Calculated properties

HSE06 gives the (11-20) surface plane of Be1 Hg1 S4 Zn2 in No. 160 (9.4 Å film) a theoretical bandgap of 2.74 eV.

r²SCAN predicts that the (11-20) surface plane of ordered In0.6Ga0.4P0.4Sb0.6 in No. 160 (6.5 Å film) has an average nearest-neighbor distance of 2.587 Å, a distance between the top and bottom atomic planes of the slab of 5.227 Å and a smallest interatomic separation of 2.377 Å.

HSE06 predicts that the (11-20) surface plane of Pt1 Sb1 Se1 in No. 156 (7.8 Å film) (remark: doubtful: it includes the strain energy of another functional's geometry) has a surface energy per unit area of 0.74 J/m2.

PBEsol gives ordered Cd0.75Zn0.25S0.75Te0.25 in No. 6 an a-axis length of 6.767 Å, a b-axis length of 4.170 Å, a c lattice constant of 7.170 Å, a theoretical density of 5.141 g/cc, an average nearest-neighbor distance of 2.457 Å and an angle between the a and c axes of the conventional cell of 90.52 degrees.

r²SCAN predicts that an Ir_Pb center in macedonite (lead titanate) (1 in 8) (remark: doubtful: the result may have an error that comes from the set-up or the analysis) has an average nearest-neighbor distance at the 8-coordinate dopant site of 2.430 Å.

r²SCAN predicts that a neutral S_Se center in ordered LuSe0.75S0.25 in No. 221 (32-atom cell) has a DOS within ~0.4 eV of E_F of 0.446 states/eV per atom.

MACE-MPA-0 (machine-learned potential) predicts that Cd2MgZn3O6 in Cm has a G_VRH of 30.76 GPa, a Young's modulus (Voigt–Reuss–Hill average) of 84.22 GPa, a maximum zone-centre vibrational frequency of the computational cell of 540.5 cm⁻¹, a mixing enthalpy with respect to P21 CdZn2O3 and P21 CdMg2O3 of -2.219 meV per atom, a VRH Poisson's ratio of 0.369 and a speed of sound (longitudinal, polycrystalline) of 5.202 km/s.

MS-PBEl predicts that a neutral Sr-on-Rh antisite (site 3 of 3) in Sr2YRh4Sb3 in P-4m2 (30-atom cell) (remark: doubtful: the average over energy may be far from the value at the Fermi level itself, and can even change the other way) has a DOS within ~0.4 eV of E_F of 0.564 states/eV per atom.

PBEsol predicts that Ba1 O6 Sb1 Ta1 in No. 149 has a total (electronic + ionic) dielectric constant of 13.3.

PBEsol gives a neutral Si vacancy in U4Re7Si6 in Im-3m (34-atom cell, from the pure elements) a formation energy E_f of 3.98 eV.

HSE03 gives a neutral Ga-on-Te antisite in a sheet of HgGaTeI (36-atom cell) a theoretical widest DOS gap near the Fermi level E_F of 1.113 eV, a total magnetization of the cell of 1 μB and a largest atomic spin magnetic moment of 0.147 μB.

PET-MAD-S 1.6 (machine-learned potential) gives the (10-10) surface plane of Bi1 Sc2 Se1 in No. 166 (6.9 Å film) a surface energy per unit area of 0.76 J/m2.

r²SCAN predicts that ScZr2P in Cmcm has an a-axis length of 3.570 Å, a b-axis length of 10.60 Å, a c lattice constant of 8.495 Å, a theoretical density of 5.338 g/cc, an average nearest-neighbor distance of 2.703 Å and a smallest interatomic separation of 2.687 Å.

r²SCAN gives a K_La center in Ba2 La1 O6 Ta1 in No. 148 (1 in 4) an energy of substitution of 9.27 eV.

HSE03 gives a Zn_Sn center in Ca1 Pt1 Sn1 in No. 157 (1 in 9) a DOS within ~0.4 eV of E_F of 0.383 states/eV per atom.

rMS-RPBEl predicts that Ag1 Ca2 in No. 189 (remark: doubtful: it includes the strain energy of another functional's geometry) has a formation enthalpy of -0.22 eV atom⁻¹.